With RPA on RPBE's orbitals, for r2SCAN's lowest face, we obtain for tetragonal Cd2PmSn in P4/mmm, No. 123 a surface energy γ (RPA) of 0.96 J m-2. With RPA on RPBE's orbitals, for r2SCAN+rVV10's lowest face, we obtain for cubic BHfN3Zr3 in Pm-3m, No. 221 a surface energy γ (RPA) of 1.84 J m-2. With RPA on RPBE's orbitals, for r2SCAN+rVV10's lowest face, we obtain for Mg2ZnO3 in P-3m1 a surface energy γ (RPA) of 0.95 J m-2. Calculations on CsCl-type LaZn with RPA on RPBE's orbitals, for r2SCAN+rVV10's lowest face yield a surface energy γ (RPA) of 1.00 J m-2. With RPA on RPBE's orbitals, for r2SCAN's lowest face, we obtain for rhombohedral C2Ta2V in R-3m, No. 166 a surface energy γ (RPA) of 2.42 J m-2. With RPA on RPBE's orbitals, for r2SCAN+rVV10's lowest face, we obtain for CrB-type BNb a surface energy γ (RPA) of 3.45 J m-2. Calculations on cubic DyTl in Pm-3m, No. 221 with RPA on RPBE's orbitals, for r2SCAN's lowest face yield a surface energy γ (RPA) of 1.04 J m-2. With RPA on RPBE's orbitals, for r2SCAN's lowest face, we obtain for B1 CaO a surface energy γ (RPA) of 0.84 J m-2. With RPA on RPBE's orbitals, for r2SCAN's lowest face, we obtain for tetragonal N2NbTi in P4/mmm, No. 123 a surface energy γ (RPA) of 1.61 J m-2. Calculations on Heusler GeLiNi2 with RPA on RPBE's orbitals, for r2SCAN's lowest face yield a surface energy γ (RPA) of 1.34 J m-2. Calculations on MoPt2-type Ni2V with RPA on RPBE's orbitals, for r2SCAN+rVV10's lowest face yield a surface energy γ (RPA) of 2.63 J m-2. With RPA on RPBE's orbitals, for r2SCAN+rVV10's lowest face, we obtain for tetragonal N2NbZr in P4/mmm, No. 123 a surface energy γ (RPA) of 1.69 J m-2. With RPA on RPBE's orbitals, for r2SCAN+rVV10's lowest face, we obtain for trigonal CNb2 in P-3m1, No. 164 a surface energy γ (RPA) of 2.74 J m-2. Calculations on tetragonal BiYZr in I4/mmm, No. 139 with RPA on RPBE's orbitals, for PBEsol's lowest face yield a surface energy γ (RPA) of 0.98 J m-2. Calculations on tetragonal Cd2Hg in I4/mmm, No. 139 with RPA on RPBE's orbitals, for r2SCAN+rVV10's lowest face yield a surface energy γ (RPA) of 0.52 J m-2. With RPA on RPBE's orbitals, for r2SCAN's lowest face, we obtain for tetragonal BiLiPd in I4mm, No. 107 a surface energy γ (RPA) of 0.55 J m-2. Calculations on full-Heusler Fe2SiTi with RPA on RPBE's orbitals, for r2SCAN's lowest face yield a surface energy γ (RPA) of 2.91 J m-2. Calculations on AgZnAl2 in R-3m with RPA on RPBE's orbitals, for r2SCAN's lowest face yield a surface energy γ (RPA) of 0.79 J m-2. Calculations on rhombohedral Al3Pd4Si in R3, No. 146 with RPA on RPBE's orbitals, for r2SCAN's lowest face yield a surface energy γ (RPA) of 1.66 J m-2. With RPA on RPBE's orbitals, for r2SCAN+rVV10's lowest face, we obtain for pyrite-type GeN2 in Pa-3, No. 205 a surface energy γ (RPA) of 2.23 J m-2. Calculations on tetragonal C2HfNb in P4/mmm, No. 123 with RPA on RPBE's orbitals, for r2SCAN's lowest face yield a surface energy γ (RPA) of 1.90 J m-2. Calculations on VTc in Pm-3m with RPA on RPBE's orbitals, for r2SCAN's lowest face yield a surface energy γ (RPA) of 3.43 J m-2. Calculations on tetragonal As2HfTi2Zr in I4mm, No. 107 with RPA on RPBE's orbitals, for r2SCAN's lowest face yield a surface energy γ (RPA) of 1.90 J m-2. With RPA on RPBE's orbitals, for r2SCAN's lowest face, we obtain for B11 CuTi a surface energy γ (RPA) of 2.11 J m-2. Calculations on HfZn2Al in P4/mmm with RPA on RPBE's orbitals, for r2SCAN's lowest face yield a surface energy γ (RPA) of 1.87 J m-2. Calculations on rhombohedral O2RbY in R-3m, No. 166 with RPA on RPBE's orbitals, for r2SCAN+rVV10's lowest face yield a surface energy γ (RPA) of 0.68 J m-2. With RPA on RPBE's orbitals, for r2SCAN's lowest face, we obtain for orthorhombic Ir2Ni in Immm, No. 71 a surface energy γ (RPA) of 2.57 J m-2. With RPA on RPBE's orbitals, for r2SCAN+rVV10's lowest face, we obtain for monoclinic MoTaTi in C2/m, No. 12 a surface energy γ (RPA) of 2.64 J m-2. Calculations on tetragonal Al4Ta2Zr in I4/mmm, No. 139 with RPA on RPBE's orbitals, for r2SCAN's lowest face yield a surface energy γ (RPA) of 2.13 J m-2. With RPA on RPBE's orbitals, for r2SCAN's lowest face, we obtain for B2 CdHo a surface energy γ (RPA) of 1.22 J m-2. With RPA on RPBE's orbitals, for r2SCAN's lowest face, we obtain for B2 AuMg in Pm-3m, No. 221 a surface energy γ (RPA) of 1.11 J m-2. With RPA on RPBE's orbitals, for PBEsol's lowest face, we obtain for hexagonal AlPtTi in P6_3/mmc, No. 194 a surface energy γ (RPA) of 1.71 J m-2.